Computed values

A C atom (in C2F3O2; bonded to 2 O and C) of reacted CF3COOH (split into C2F3O2 (on Zr) and H (on O)) on pristine (1̄11) facet of m-ZrO₂ (surface coverage 0.75 nm⁻²) was studied in r²SCAN ΔSCF on r²SCAN+rVV10 geometries (remark: not checked against measurements; other products may be lower), where its initial-state contribution to the C 1s core-level shift relative to C bonded to 2 O and C in gas-phase CF₃COOH equals -0.23 eV.